Simulation summary

According to r2SCAN, CsBiO2 (No. 15) has a Cs–neighbour distance averaged over the 6 closest atoms of 3.150 Å.
At the HSE06 level, CsKSb2SSe3 (P1) shows a Cs–neighbour distance averaged over the 6 closest atoms of 3.571 Å.